[DFT (LDA)] KTaO3 with the perovskite structure, stress-free, space group Pm-3m, pseudocubic axes a ≤ b ≤ c, single domain at 0 K and fixed strain (remark: the same calculation in r2SCAN+rVV10 missed its lab check; the soft mode is very sensitive to the pseudopotentials): effective k value along b over ±1 MV/cm = 121, induced polarisation along the b axis at 1 MV/cm = 10.61 μC/cm2, energy-storage density W at E = 1 MV/cm (E ∥ b) = 4.67 J/cm³
[r2SCAN+rVV10 with PBEsol's Born charges and ε∞] B1 MgO with 2 substitutional Zn on the Mg sublattice per 16-formula-unit supercell, one quasi-random cell, stress-free, space group Fmmm, pseudocubic axes a ≤ b ≤ c, single domain at 0 K and fixed strain (remark: not checked against measurements; r2SCAN+rVV10 misses the rise in permittivity seen in real (Be,Mg)O films): large-signal permittivity along c over ±1 MV/cm = 10.5, induced polarisation along the c axis at 1 MV/cm = 0.84 μC/cm2, energy storage density at 1 MV/cm along c = 0.42 J/cm³
[DFT (LDA)] anatase cell of 24 TiO2 units in which gallium replaces 2 of the titanium atoms and 1 oxygen atom is missing, lowest-energy arrangement found, stress-free, space group Pm, axes of the ideal anatase cell with a ≤ b, single domain at 0 K, clamped strain (remark: the same calculation in r2SCAN+rVV10 missed its lab check): effective k value along b over ±1 MV/cm = 47.3, induced polarisation along the b axis at 1 MV/cm, in the stiffer sense = 4.09 μC/cm2, dielectric energy density at 1 MV/cm applied in the less easily polarised sense of the b axis = 2.04 J/cm³, induced polarisation along the b axis at 1 MV/cm (softer polarity) = 4.11 μC/cm2, volumetric capacitive energy density at 1 MV cm⁻¹ along b, for the field sign giving the larger induced polarization = 2.05 J/cm³
[DFT-PBEsol] Al-doped rock-salt MgO (2 Al replacing Mg, 1 Mg vacancy, 16 formula units), lowest-energy arrangement among those sampled, no residual stress, space group I4/mmm, pseudocubic axes a ≤ b ≤ c, single domain, 0 K, constant-strain conditions (remark: not checked against measurements; r2SCAN+rVV10 misses the rise in permittivity seen in real (Be,Mg)O films): secant permittivity along a between ±1 MV/cm = 24.6, field-induced polarization along a at 1 MV/cm = 2.09 μC/cm2, energy storage density at 1 MV/cm along the a axis = 1.01 J/cm³
[r2SCAN+rVV10 with PBEsol's Born charges and ε∞] perovskite-type CaTiO3 with 2 Nd and 1 vacancy, both on the Ca sublattice, per 8 formula units, minimum-energy configuration among those tried, full stress relaxation, space group 25, pseudocubic axes a ≤ b ≤ c, no domain walls, at 0 K, fixed strain (remark: this method missed its lab check; the perovskite cell's tilts and polarity may come from its cation order; the cell is polar, so this may be a frozen ferroelectric's response; r2SCAN+rVV10 overestimates undoped CaTiO3's permittivity): secant permittivity along a between ±1 MV/cm = 129, field-induced polarization along a at 1 MV/cm = 11.33 μC/cm2, energy storage density at 1 MV/cm along the a axis = 5.05 J/cm³
[DFT-PBEsol] rutile TiO2 with 1 Lu for Ti and 1 Ta for Ti in 16 formula units, lowest arrangement found, stress-free, space group Cm, the ideal rutile cell's axes a ≤ b, single domain at 0 K and fixed strain (remark: the same calculation in r2SCAN+rVV10 missed its lab check; the rutile cell can't hold a distortion that may lower it; functionals disagree on how polar it is; undoped rutile TiO2 comes out much too soft): effective k value along b over ±1 MV/cm = 255, induced polarisation along the b axis at 1 MV/cm, in the stiffer sense = 22.26 μC/cm2, dielectric energy density at 1 MV/cm applied in the less easily polarised sense of the b axis = 10.25 J/cm³, induced polarisation along the b axis at 1 MV/cm (softer polarity) = 22.77 μC/cm2, volumetric capacitive energy density at 1 MV cm⁻¹ along b, for the field sign giving the larger induced polarization = 10.63 J/cm³